First-principles data

| compound | space group | system | method | remark | result | lab value |
|---|---|---|---|---|---|---|
| Y₂InGaO₆ | R3 | - | GGA-PBEsol | without LO-TO splitting | highest phonon wavenumber at q = 0 (without LO–TO splitting) 609 cm⁻¹ | - |
| ZrPd₃Si₃Ge | Pm | - | PW91 | - | calculated electronic band gap 0.00 eV | - |
| ZnSnBr₆ | - | nanosheet, +1% in-plane biaxial strain | PET-OMAD-S (machine-learned potential) | - | energy difference ΔE with respect to the unstrained lattice 0.855 meV atom⁻¹; mean in-plane stress (σxx + σyy)/2 (negative in compression) 0.286 N/m | - |
| NaLiNb₂O₆ | R3 | (0001) biaxial strain, ε = +1.5% | GGA-PBE | - | lattice strain Δd/d0 of the (0001) planes -0.707 % | - |
| B3 magnesium oxide | - | - | PBE0@PBE | - | calculated minimum direct band gap 6.122 eV | MgO (Fm-3m): band gap 7.8 eV (direct) |
| AuGaTe2 | P-3m1 | on the lattice of AuAlTe2 | optB88-vdW | - | density of states within about 0.2 eV of the Fermi energy 0.495 states/eV per atom; mean magnitude of the group velocity on the Fermi surface 6.744 10⁵ m/s | - |
| cubic perovskite sodium tantalate | - | - | GGA-PBE | - | calculated minimum direct band gap 3.071 eV | NaTaO3 (perovskite, Pnma): band gap 4.0 eV (powder, solid-state synthesis at 850 °C) |
| HfZrTiN3 | P3m1 | - | PET-OMat-S (machine-learned potential) | - | GH 143.5 GPa; polycrystalline Young's modulus (Hill) 360.0 GPa; C11 421.0 GPa; C12 138.7 GPa; C13 167.5 GPa; C33 404.4 GPa | - |
| Li₂LaIn | Fm3̄m | - | GGA-PBE | - | volume per atom 22.6 A^3/atom | - |
| Y₂LuScO₆ | P6̄m2 | - | GGA-PBEsol | - | length of lattice vector a 3.599 angstrom; cell length c 12.38 angstrom; crystal density 5.904 g/cm³; average nearest-neighbor distance 2.130 angstrom | - |
| BaSnTi₂O₆ | Amm2 | - | GGA-PBEsol | - | crystal density 5.701 g/cm³; average nearest-neighbor distance 2.000 angstrom; length of lattice vector a 3.893 angstrom; b-axis lattice constant 7.794 angstrom; cell length c 8.595 angstrom; ⟨d⟩ from the Sn site to its 12 NNs 2.846 angstrom | - |
| TaPtS₄ | C2/m | external pressure of 4 GPa | DFT-LDA | - | density of states within about 0.2 eV of the Fermi energy 0.553 states/eV per atom | - |
| rocksalt zirconium carbide | Fm3̄m | - | r²SCAN+rVV10 | - | DOS(EF) 0.135 states/eV per atom; GH 174.1 GPa; polycrystalline Young's modulus (Hill) 418.6 GPa; C11 485.1 GPa; C12 108.6 GPa; C44 165.3 GPa | shear modulus 172 GPa (single crystal, 298 K, carbon-deficient, C/Zr 0.89-0.94), Young's modulus 402 GPa, C11 472 GPa (rock salt, single crystal), C12 98.7 GPa (cubic, single crystal, 298 K), C44 159.3 GPa (rock salt, single crystal) |
| SmFeB₃O₇ | Cmme | - | PBE+U | - | E_form -2.88 eV per atom | - |
| Ta₂Nb₃C₅ | Immm | uniaxial strain ∥ [100]: +1.5%, transverse dimensions constant | r²SCAN | - | average nearest-neighbor distance 2.239 angstrom; minimum first-shell distance around Ta 2.236 angstrom; longest center-to-vertex distance in the Ta coordination polyhedron 2.254 angstrom | - |
| Nb₆AsP₅ | Cm | - | PET-MAD-S 1.6 (machine-learned potential) | without LO-TO splitting | highest phonon wavenumber at q = 0 (without LO–TO splitting) 376 cm⁻¹ | - |
| Pb₃ZrTi₂O₉ | Cmm2 | external pressure of 5 GPa | GGA-PBE | - | length of lattice vector a 5.597 angstrom; cell length c 4.221 angstrom; crystal density 7.975 g/cm³; average nearest-neighbor distance 2.025 angstrom; longest center-to-vertex distance in the Zr coordination polyhedron 2.086 angstrom | - |
| SrGeTeSe6 | P312 | - | r²SCAN | - | volume per atom 29.1 A^3/atom | - |
| Sc₂InAlGaN₅ | Cm | (001) biaxial strain, ε = -1.5% | GGA-PBE | - | longest center-to-vertex distance in the Ga coordination polyhedron 2.103 angstrom; lattice strain Δd/d0 of the (001) planes 1.504 % | - |
| LiMg | P4/mmm | - | vdW-DF | - | calculated electronic band gap 0.00 eV | - |
| YFe2CoH6 | Amm2 | on the lattice of YV2CoH6 | GGA-PBE | - | total magnetic moment per atom 0.39 μ_B/atom | - |
| BaPbTi₂O₆ | Pmm2 | uniaxial strain ε = +2% along [001] | r²SCAN | doubtful | conduction-band effective mass 0.75 m₀ | - |
| WMoN₂ | P3̄m1 | - | GGA-PBE | - | density of states within about 0.2 eV of the Fermi energy 0.450 states/eV per atom; mean magnitude of the group velocity on the Fermi surface 7.248 10⁵ m/s | - |
| HfZr₂NbO₈ | P4̄m2 | (110) biaxial strain, ε = -3% | GGA-PBEsol | doubtful | density of states within about 0.4 eV of the Fermi energy 0.246 states/eV per atom | - |